CAM-B3LYP run on ScIn2AlN4 (space group I4/mmm) finished: computed band gap = 4.79 eV
DFT (PBEsol) run on BaSrGa6AlIn (space group Imm2), (010) plane strained biaxially by +2% finished: computed band gap = 0.00 eV
HSE06 hybrid DFT run on Mg2NiO4 (space group Cmmm), lattice fixed to that of Mg2PdO4 finished: computed band gap = 2.59 eV
GAM run on Y2FeC (space group Immm), spins antiparallel between neighbouring (001) planes finished: computed band gap = 0.00 eV